r2SCAN on HSE06 geometries predicts that a substitutional zinc impurity at the aluminum site paired with a substitutional yttrium impurity at the aluminum site in wurtzite aluminium nitride (charge 0, spin 1/2, about Cs symmetry, nucleus: N with 4 Al at 1.89 to 1.90 Å, 2.99 Å from the atom with the most spin, mean of 2 alike) has a C_Q(¹⁴N) of -0.14 MHz and a ∫(ρ↑ − ρ↓) dV over the atom's Voronoi cell of 0.022 electrons.
HSE06 hybrid DFT predicts that a hydrogen interstitial defect paired with a substitutional silicon impurity at the hafnium site in hafnium zirconate (Pc) (polar orthorhombic phase, Hf and Zr in alternate (001) planes, charge 0, spin 1/2, about C1 symmetry, nucleus: O with 1 Si at 1.64 Å, 1 Hf at 2.21 Å and 1 Zr at 2.22 Å, 1.64 Å from the atom with the most spin) (remark: this charge is never the stable one) has a principal component of A(¹⁷O) with the smallest absolute value of -44.3 MHz, a ¹⁷O HFC principal value A_ii (second largest in magnitude) of -45.2 MHz, a ¹⁷O HFC principal value A_ii (greatest in magnitude) of -82.0 MHz and a core spin-polarisation contribution to A_iso(¹⁷O) of 9.21 MHz.